Calculated properties

Calculations on MnP-type FeP with r2SCAN meta-GGA yield a magnetization μ_0M (r2SCAN) of 0.00 T.
Calculations on ReVCl6 (R3, #146) with r2SCAN meta-GGA yield a magnetization μ_0M (r2SCAN) of 0.00 T.
Calculations on Bi2MnMgBa (P-3m1, #164) with r2SCAN meta-GGA yield a magnetization μ_0M (r2SCAN) of 0.00 T.
Calculations on elpasolite FeKCs2F6 with r2SCAN meta-GGA yield a magnetization μ_0M (r2SCAN) of 0.32 T.
Calculations on rhombohedral BiFeO3 (R3c) with r2SCAN meta-GGA yield a magnetization μ_0M (r2SCAN) of 0.00 T.
With r2SCAN meta-GGA, we obtain for Rb2NaFeF6 (Fm-3m) a magnetization μ_0M (r2SCAN) of 0.00 T.
With r2SCAN meta-GGA, we obtain for FeRbF4 (P4/mmm, #123) a magnetization μ_0M (r2SCAN) of 0.00 T.
With r2SCAN meta-GGA, we obtain for MnBi2Te4 (R-3m, #166) a magnetization μ_0M (r2SCAN) of 0.00 T.